gaseous Si(iBu)Cl2, name: dichloro(isobutyl)silicon by binary-encounter-Bethe (BEB) theory on Hartree-Fock orbitals with an ωB97M-V threshold (remark: not checked against measurements) → total electron impact ionisation cross-section at 70 eV 19.3 Å², total electron impact ionisation cross-section at 100 eV 18.6 Å², total electron impact ionisation cross-section at 200 eV 14.5 Å², total electron impact ionisation cross-section at 500 eV 8.38 Å², total electron impact ionisation cross-section at 1000 eV 5.04 Å²
diamond cubic Si, N at an interstitial site (Nᵢ), charge -1, C2 symmetry, local vibrational mode: the 2nd highest of 2 by DFT-r2SCAN → change in harmonic vibrational frequency on ¹⁵N labelling of the ¹⁴N atom of the defect -4.0 1/cm